Computed values

According to r2SCAN+rVV10, Cs3SbO3 (P2_13) has a single-crystal elastic constant C11 of 28.6 GPa, a single-crystal elastic constant C12 of 19.8 GPa and a single-crystal elastic constant C44 of 12.4 GPa.